First-principles data

With PET-OMAD-S (machine-learned potential), we obtain for In2Pt2CdMg (P-4m2) an elastic tensor component C44 of 19.77 GPa, a Poisson's ratio ν_H in the Hill approximation of 0.399, a polycrystalline longitudinal sound velocity of 3.450 km s⁻¹, a S-wave velocity of the polycrystalline material of 1.417 km s⁻¹ and a θ_D from elastic constants of 172.7 K. With DFT-PBEsol, we obtain for BiHgBaRb (F-43m) an elastic tensor component C44 of 17.09 GPa, a Poisson's ratio ν_H in the Hill approximation of 0.246, a polycrystalline longitudinal sound velocity of 2.430 km s⁻¹, a S-wave velocity of the polycrystalline material of 1.410 km s⁻¹ and a θ_D from elastic constants of 139.8 K. With EAM (force field), we obtain for AlAgCo2 (P3m1) an elastic tensor component C44 of 41.45 GPa, a Poisson's ratio ν_H in the Hill approximation of 0.344, a polycrystalline longitudinal sound velocity of 5.049 km s⁻¹, a S-wave velocity of the polycrystalline material of 2.462 km s⁻¹ and a θ_D from elastic constants of 341.5 K. With PET-MAD-S 1.6 (machine-learned potential), we obtain for Zr3C2P (P63/mmc) an elastic tensor component C44 of 150.6 GPa, a Poisson's ratio ν_H in the Hill approximation of 0.206, a polycrystalline longitudinal sound velocity of 7.495 km s⁻¹, a S-wave velocity of the polycrystalline material of 4.563 km s⁻¹ and a θ_D from elastic constants of 610.4 K. Calculations on HgBaPH (P4/nmm) with DFT-PBEsol yield an elastic tensor component C44 of 18.58 GPa, a Poisson's ratio ν_H in the Hill approximation of 0.307, a polycrystalline longitudinal sound velocity of 3.055 km s⁻¹, a S-wave velocity of the polycrystalline material of 1.612 km s⁻¹ and a θ_D from elastic constants of 194.3 K. With PET-OMAD-S (machine-learned potential), we obtain for GaAl2PN2 (P3m1) an elastic tensor component C44 of 62.57 GPa, a Poisson's ratio ν_H in the Hill approximation of 0.289, a Vickers hardness (empirical model) of 9.754 GPa, a polycrystalline longitudinal sound velocity of 7.653 km s⁻¹, a S-wave velocity of the polycrystalline material of 4.168 km s⁻¹ and a θ_D from elastic constants of 580.0 K. With PET-MAD-S 1.6+D3(BJ) (machine-learned potential), we obtain for ZnCd5Se3Te3 (P3m1) an elastic tensor component C44 of 11.30 GPa, a Poisson's ratio ν_H in the Hill approximation of 0.354, a polycrystalline longitudinal sound velocity of 3.377 km s⁻¹, a S-wave velocity of the polycrystalline material of 1.607 km s⁻¹ and a θ_D from elastic constants of 172.6 K. With SevenNet-0 (machine-learned potential), we obtain for CuWNbTa (P4mm) an elastic tensor component C44 of 27.68 GPa, a Poisson's ratio ν_H in the Hill approximation of 0.435, a polycrystalline longitudinal sound velocity of 4.063 km s⁻¹, a S-wave velocity of the polycrystalline material of 1.377 km s⁻¹ and a θ_D from elastic constants of 184.1 K. Calculations on Ga3RhCa (I4mm) with PET-OMAD-S (machine-learned potential) yield an elastic tensor component C44 of 25.37 GPa, a Poisson's ratio ν_H in the Hill approximation of 0.358, a polycrystalline longitudinal sound velocity of 4.047 km s⁻¹, a S-wave velocity of the polycrystalline material of 1.905 km s⁻¹ and a θ_D from elastic constants of 240.2 K. With PET-OMAD-S (machine-learned potential), we obtain for Y2Sc2CSn2 (I4/mmm) an elastic tensor component C44 of 31.91 GPa, a Poisson's ratio ν_H in the Hill approximation of 0.226, a polycrystalline longitudinal sound velocity of 5.054 km s⁻¹, a S-wave velocity of the polycrystalline material of 3.008 km s⁻¹ and a θ_D from elastic constants of 351.8 K. Calculations on Mn2CSb (P63/mmc) with DFT-PBEsol yield an elastic tensor component C44 of -5.05 GPa and a maximum local spin moment of 1.959 μ_B. Calculations on RhIrZrMg (F-43m) with DFT-PBEsol yield an elastic tensor component C44 of 91.20 GPa, a ħω_p (directional average) of 2.558 eV, a ⟨ρλ⟩ (orientational average) of 37.72 10⁻¹⁶ Ω m², a Poisson's ratio ν_H in the Hill approximation of 0.330, a polycrystalline longitudinal sound velocity of 5.036 km s⁻¹ and a S-wave velocity of the polycrystalline material of 2.537 km s⁻¹. Calculations on HgCdRb2Sb2 (P-6m2) with PET-MAD-S 1.6 (machine-learned potential) yield an elastic tensor component C44 of 11.47 GPa, a Poisson's ratio ν_H in the Hill approximation of 0.221, a polycrystalline longitudinal sound velocity of 2.876 km s⁻¹, a S-wave velocity of the polycrystalline material of 1.721 km s⁻¹ and a θ_D from elastic constants of 170.3 K. With SevenNet-0 (machine-learned potential), we obtain for Zn2CdMgSe4 (P-42m) an elastic tensor component C44 of 25.00 GPa, a Poisson's ratio ν_H in the Hill approximation of 0.343, a polycrystalline longitudinal sound velocity of 3.999 km s⁻¹, a S-wave velocity of the polycrystalline material of 1.955 km s⁻¹ and a θ_D from elastic constants of 220.8 K. With SevenNet-l3i5 (machine-learned potential), we obtain for Bi5Ga4In (I-4m2) an elastic tensor component C44 of 14.13 GPa, a Poisson's ratio ν_H in the Hill approximation of 0.354, a polycrystalline longitudinal sound velocity of 2.718 km s⁻¹, a S-wave velocity of the polycrystalline material of 1.293 km s⁻¹ and a θ_D from elastic constants of 132.7 K. With DFT-HSE06, we obtain for Al2PtNi (Fm-3m) an elastic tensor component C44 of 99.81 GPa and a Poisson's ratio ν_H in the Hill approximation of 0.376.